Calculated properties

Compound; Symmetry; Method; Result
ZnCu₂Ti; No. 123; r2SCAN; "DOS near E_F (about ±0.2 eV) 0.811 states/eV per atom; ⟨v_F⟩ 4.238 10⁵ m/s"
W₅Nb₄; No. 12; PBEsol; DOS near E_F (about ±0.2 eV) 0.506 states/eV per atom